Calculated properties

Measurements on Mo0.5W0.5C (hexagonal, P-6m2) find a band gap of 0 eV (a metal, no gap). With EV93, we obtain for ordered Mo0.5W0.5C (#194) a computed bandgap of 0.00 eV.

With PET-OMAD-S (machine-learned potential), we obtain for AgCuAl2Te4 (I-42m) a lowest optical phonon frequency at Γ (imaginary shown as negative) of 42.74 cm⁻¹.

Calculations on Ag2CaO4 (#88) with DFT (PBEsol) (remark: without LO-TO splitting) yield a top zone-centre optical mode of 610 cm⁻¹.

Calculations on TiGa3N4 (#221) with PET-OMAD-S (machine-learned potential) yield a ΔHf of -0.51 eV per atom.